Simulation summary

HSE06 hybrid DFT run on diamond cubic silicon [Fd3̄m], point defect Yᵢ, charge +1, spin 1, about C3v symmetry, nucleus: Si with 4 Si at 2.35 to 2.36 Å, 5.97 Å from the atom with the most spin, mean of 6 alike (remark: the ground state is unsure; the isotropic part lacks core polarization) finished: isotropic hyperfine constant a(²⁹Si) = -6.10 MHz, axial component b of the ²⁹Si hyperfine tensor (A∥ = a + 2b) = -0.29 MHz
PBEsol on HSE06 geometries run on 3C-silicon carbide, v_Si-Hᵢ, 3C polytype, charge -1, spin 1, about C3v symmetry, nucleus: Si with 4 C at 1.83 to 1.91 Å, 1.83 Å from the atom with the most spin, mean of 3 alike (remark: the isotropic part lacks core polarization) finished: isotropic hyperfine constant a(²⁹Si) = 9.72 MHz, axial component b of the ²⁹Si hyperfine tensor (A∥ = a + 2b) = 0.01 MHz
HSE06 hybrid DFT run on sinoite (disilicon dinitride oxide), point defect Al_Si, charge +1, spin 1, about C1 symmetry, nucleus: Si with 1 O at 1.60 Å and 3 N at 1.70 to 1.77 Å, 1.77 Å from the atom with the most spin, mean of 2 alike (remark: the isotropic part lacks core polarization) finished: isotropic hyperfine constant a(²⁹Si) = 12.1 MHz, axial component b of the ²⁹Si hyperfine tensor (A∥ = a + 2b) = -0.17 MHz
r²SCAN on HSE06 geometries run on low quartz (silica), v_O-v_O, charge +1, spin 1/2, about C1 symmetry, nucleus: Si with 4 O at 1.61 to 1.62 Å, 3.07 Å from the atom with the most spin (remark: this charge is never the stable one; the isotropic part lacks core polarization) finished: isotropic hyperfine constant a(²⁹Si) = -24.1 MHz, axial component b of the ²⁹Si hyperfine tensor (A∥ = a + 2b) = -1.80 MHz
DD-PBE0 on HSE06 geometries run on β-silicon nitride [P6₃/m], point defect Al_Si, charge 0, spin 1/2, about Cs symmetry, nucleus: Si with 4 N at 1.73 to 1.74 Å, 4.25 Å from the atom with the most spin, mean of 2 alike (remark: the isotropic part lacks core polarization) finished: isotropic hyperfine constant a(²⁹Si) = 1.40 MHz, axial component b of the ²⁹Si hyperfine tensor (A∥ = a + 2b) = -0.16 MHz
DD-PBE0 on HSE06 geometries run on zinc blende SiGe, v_Ge-v_Si, an ordered alloy, charge -1, spin 1/2, about C1 symmetry, nucleus: Si with 4 Ge at 2.39 to 2.43 Å, 5.88 Å from the atom with the most spin (remark: the ground state is unsure; sensitive to the k-mesh; the isotropic part lacks core polarization) finished: isotropic hyperfine constant a(²⁹Si) = -22.5 MHz, axial component b of the ²⁹Si hyperfine tensor (A∥ = a + 2b) = -5.88 MHz